{"formula": "amorphous phase of In-Ga-Zn-O with 2:1:1 cation stoichiometry", "case": "O atom (bonded to 2 In and 1 Ga; 3.11 Å from the defect) at interstitial H (charge +1; as a hydroxyl; nearest metals In at 2.5 Å, Ga at 2.7 Å, In at 2.7 Å, In at 2.8 Å and In at 3.1 Å)", "xc": "HSE06 on r²SCAN geometries", "remark": "such values missed their lab check; a learned potential made the glass", "nuclear quadrupole coupling constant C_Q of ¹⁷O [MHz]": 4.58}
{"formula": "hexagonal La2O3", "sg": "P-3m1", "case": "Ni on La's site, in its lowest form at each charge", "xc": "r²SCAN", "remark": "not checked against measurements", "V_rel (q = 0) [Å^3]": -3.9}
{"formula": "gas-phase reaction of Hf(N(CH3)2)4 with SiH4 to form Hf(N(CH3)2)3(SiH3) and HN(CH3)2", "xc": "transition-state theory with Eckart tunneling on ωB97M-V//ωB97X-D3(BJ)", "remark": "not checked against measurements", "log10 of the per-collision reaction probability at 100 °C in the high-pressure limit": -19.4, "log10 of the per-collision reaction probability at 200 °C in the high-pressure limit": -16.1, "log10 of the per-collision reaction probability at 300 °C in the high-pressure limit": -13.9, "log10 of the per-collision reaction probability at 400 °C in the high-pressure limit": -12.3}
{"formula": "zinc-blende BN", "case": "substitutional Ta impurity at the B site (Ta_B), 1×10^20 uncharged defects per cm³, each with 2 unpaired electrons", "xc": "HSE06 (partly with r²SCAN force constants) + T-matrix and Boltzmann transport", "remark": "the same calculation in r2SCAN missed its lab check; leaves out scattering by the defect's spin or reorientation; the force constants are rough", "lattice contribution to thermal conductivity at 300 K including boundary scattering with Lb = 20 nm [W/m-K]": 56.3, "lattice contribution to thermal conductivity at 300 K including boundary scattering with Lb = 100 nm [W/m-K]": 136, "lattice contribution to thermal conductivity at 300 K including boundary scattering with Lb = 1000 nm [W/m-K]": 234}
{"formula": "cyclo[CCCCHCH]* → CCHCHCC* on Al-terminated RuAl(100)", "xc": "optB88-vdW//rev-vdW-DF2", "remark": "the same calculation in rev-vdW-DF2 missed its lab check", "ETS − EIS, with the adsorbed reactant as initial state [eV]": 1.62}
{"formula": "additional hafnium atom in the amorphous Ta4N5 matrix", "case": "initially placed in the largest voids and relaxed, averaged over sites", "xc": "r²SCAN", "remark": "a learned potential made the glass", "electrons lost by Hf at the lowest-barrier hop's transition state (Bader analysis) [e]": 1.92, "volume of the Bader basin of Hf at the easiest hop's saddle [Å^3]": 13.0, "magnetic moment of Hf at the saddle point of the jump with the lowest migration barrier [μB]": 0.0, "Hf nearest-neighbor distance in the transition state of the easiest hop [Å]": 2.08}
{"formula": "dmap adsorbed on Al-terminated θ-CuAl2(001) precovered with 10.9 O per nm²", "case": "1.46 nm² cell, dmap: 1-dimethylamino-2-propoxide", "xc": "rev-vdW-DF2", "remark": "the surface itself rearranges; the layer rearranges into a lower form than its reference; the layer has a lower arrangement that the search missed; may include a further rebuilding of the surface", "net QTAIM charge on the adsorbate [e]": -0.87, "change in surface work function after adsorption [eV]": -1.25, "ω_max of the adsorbate (harmonic) [1/cm]": 3073}
{"formula": "P_Se point defect in unsupported puckered 2D GeSe", "xc": "r²SCAN+rVV10", "remark": "not checked against measurements", "formation energy when neutral (from black P and solid Se) [eV]": 1.45}
{"formula": "splitting of the adsorbed aluminum acetylacetonate complex Al(acac)I2 into surface-bound Al(acac)I and I species on CoAl(110) terminated by a mixed Al–Co plane", "case": "acac: acetylacetonate", "xc": "harmonic transition-state theory on RPBE//rev-vdW-DF2", "remark": "a pose with a barely broken bond is lower; the barrier may be far too high, as the path may not begin at the reactant's lowest pose", "lg(k_rev/s⁻¹) at 300 °C, site-normalised, unit coverages": -5.5}
{"formula": "C on a Si site at the Σ5 (310)[001] symmetric tilt grain boundary of CaF2-type CoSi2", "case": "0.89 nm² per solute atom", "xc": "RPBE", "remark": "not checked against measurements; the host has moments that may be an artifact; the fracture surfaces are metastable", "Δ(2γ_int) per solute atom in the Rice-Wang model, solute in the as-cleaved position (negative = embrittling) [eV]": -0.06}
{"formula": "aqueous conversion of [Zn(C3H4N2)2(H2O)4]²⁺ (octahedral, singlet, ligand bound by 2 ring N, protonated at ring N ×2) to [Zn(C3H4N2)2(H2O)3]²⁺ (trigonal bipyramidal, singlet, ligand bound by 2 ring N, protonated at ring N ×2)", "case": "balanced by liquid water; ligand, in any protonation state: pyrazole", "xc": "PBE0-D3(BJ)/SMD//B3LYP-D4 with no outer waters", "remark": "not checked against measurements", "standard-state Gibbs free energy change (25 °C) [kJ/mol]": -0.1}
{"formula": "wurtzite-structure AlN containing 8.33 at.% magnesium and 8.33 at.% hafnium relative to total cations", "case": "(0001) film, biaxial strain ε = +1%, one quasi-random cation arrangement in an Al40Mg4Hf4N48 cell", "xc": "r²SCAN+rVV10", "mean net Bader charge of Al [e]": 2.50, "mean net Bader charge of Mg [e]": 1.70, "mean net Bader charge of Hf [e]": 2.34, "mean net Bader charge of N [e]": -2.42}